GGA-PBEsol run on Co3Pd5 in No. 123 finished: bulk modulus = 209 GPa
rSCAN run on Fe2TeS6 in P42/mnm finished: DOS within ~0.4 eV of EF = 0.442 states/eV per atom, near-EF spin polarization = 10.83 %, max. atomic spin moment ms = 2.751 μB
DFT-LDA run on RbAsBr4 in No. 5 finished: theoretical minimum direct band gap = 2.291 eV
r²SCAN run on Ba2SnAsBi in No. 36 finished: formation energy = -0.94 eV atom⁻¹
PET-MAD-S 1.6+D3(BJ) (machine-learned potential) run on PS3F in No. 7 finished: bulk modulus = 11 GPa
HSE run on Fe3Pd8 in No. 12 finished: DOS within ~0.4 eV of EF = 0.376 states/eV per atom, near-EF spin polarization = -42.51 %, max. atomic spin moment ms = 3.794 μB
LAK run on Ag2MnSeO6 in No. 146, using the Ag2MnTeO6 cell parameters finished: magnetization M = 0.30 μB/atom
DD-r2SCANH run on IBr3 in P-1, at 1 GPa finished: theoretical E_gap = 2.22 eV
optB88-vdW run on Ru2N in No. 141 finished: DOS within ~0.2 eV of EF = 1.251 states/eV per atom
GGA-PBEsol run on In2Ga3As2Bi3 in Imm2 finished: formation energy = -0.02 eV atom⁻¹
DD-r2SCANH run on CsPo in No. 55, biaxial ε∥ = +2%, (001) plane finished: theoretical minimum direct band gap = 1.694 eV
GGA-PBEsol run on ZrCoZn5 in No. 123, biaxial ε∥ = -0.8%, (001) plane finished: DOS within ~0.2 eV of EF = 0.706 states/eV per atom, elastic strain energy = 0.502 meV/atom, ⟨σ∥⟩ (tension positive) = -0.548 GPa